Simulation summary

compound, case, functional, remark, "log10 of the first-order rate constant for reaction of the adsorbed species, in s⁻¹, at 250 °C"
"OH-covered m-HfO2(-111) (terminal hydroxyls: 2.3 nm⁻², bridging hydroxyls: 2.3 nm⁻²)", "reaction Ru(tmm)(CO)3 → Ru(tmm)(CO)2* + CO (Ru(tmm)(CO)3 = tricarbonyl(trimethylenemethane)ruthenium) at a full inhibitor layer of (dimethylamino)trimethylsilane (bound by SiMe3(NMe2) + H* → SiC3H9* + C2H7N; 3.1 per nm²), less one molecule per cell,, 10 Pa gas pressure, 1.31 nm² cell", transition-state theory on HSE06-D3(BJ)//r2SCAN+rVV10, not checked against measurements; the reference layer relaxed to a lower form; with estimated vibrations, -10.6
clean W(110), "reaction [C4H9S]* + Ta(NtBu)(NMe2)3 → NMe2* + [C4H9S]Ta(NtBu)(NMe2)2 (Ta(NtBu)(NMe2)3 = (tert-butylimido)tris(dimethylamido)tantalum) at a full inhibitor layer of butanethiol (bound by BuSH → C4H9S* + ½ H2; 6.1 per nm²), 10 Pa gas pressure, 1.48 nm² cell", transition-state theory on optB88-vdW//r2SCAN+rVV10, "not checked against measurements; an inhibitor lifts off the surface, over an unknown barrier; from a constrained structure, not a true saddle; with estimated vibrations", -78.9
bare Cu(100), "reaction Hf(NMe2)4 → C8H23HfN4* + H* (by C-H scission; Hf(NMe2)4 = tetrakis(dimethylamido)hafnium) at a full inhibitor layer of butanethiol (bound by BuSH → C4H9S* + ½ H2; 5.9 per nm²), 1.01 nm² cell, gas at 10 Pa", transition-state theory on rev-vdW-DF2//r2SCAN+rVV10, "not checked against measurements; a surface atom is drawn up, over an unknown barrier; from a constrained structure, not a true saddle; with estimated vibrations", -29.7
amorphous SiO2 slab terminated by 4.1 F per nm², "reaction MoOCl4 → MoOCl4* (with its Mo=O added across a bond of the surface's Si, which opens), 10 Pa gas pressure, 1.45 nm² cell", transition-state theory on optB88-vdW//r2SCAN+rVV10, r2SCAN+rVV10 missed its lab check on sticking probabilities; a higher saddle may lie on the way; one patch of a glass that a learned potential made; the slab has a lower form; with estimated vibrations, -1.0
clean Ru(0001), "reaction Ru(acac)3 → Ru(acac)2* + acac* (Ru(acac)3 = tris(acetylacetonato)ruthenium) at a full inhibitor layer of bis(dimethylamino)dimethylsilane (bound by SiMe2(NMe2)2 → SiC6H17N2* + ½ H2; 1.9 per nm²), 10 Pa gas pressure, 1.57 nm² cell", transition-state theory on optB88-vdW//r2SCAN+rVV10, "not checked against measurements; a structure isn't fully relaxed; a surface atom is drawn up, over an unknown barrier; from a constrained structure, not a true saddle; with estimated vibrations", -42.5